Calculated properties

* reaction Al(Me-amd)* → Al* + Me-amd* on Ru(0001), Me-amd: N,N'-dimethylacetamidinate: rev-vdW-DF2 (remark: this method puts whole depositions too far uphill) reaction energy (each species adsorbed separately) 0.23 eV
* amorphous SiO₂ surface with an OH density of 4.1 nm⁻², reaction [C6H4N3]* + RuO4 → [C6H4N3]O2RuO2* at a full inhibitor layer of benzotriazole (bound by benzotriazole + OH* → C6H4N3* + H2O; 2.1 per nm²), less one molecule per cell,, supercell area of 1.45 nm²: HSE06-D3(BJ)//r2SCAN+rVV10 (remark: not checked against measurements; one patch of a glass that a learned potential made; the reference layer relaxed to a lower form; the slab has a lower form) reaction energy (from the separated reactants to the adsorbed products) -1.68 eV